With r2SCAN molecular dynamics, we obtain for one impact of a neutral 25 eV Kr atom on amorphous SiO₂ (1.4 free OH nm⁻²) (incident along the normal, on a line that passes 0.34 Å from O 0.6 Å below the top and 1.46 Å from Si 1.2 Å below the top, slab at 0 K, depths below the host's highest atom, negative above it) (remark: the total energy wasn't well conserved; one trajectory, not a mean; a learned potential made the glass) an Ek(projectile) at t = 1.3 fs of 25.02 eV, an Ek(projectile) at t = 10.3 fs of 24.81 eV, an Ek(projectile) at t = 19.3 fs of 22.80 eV, an Ek(projectile) at t = 28.3 fs of 15.56 eV, an Ek(projectile) at t = 29.8 fs of 14.22 eV and an Ek(projectile) at t = 43.2 fs of 7.71 eV.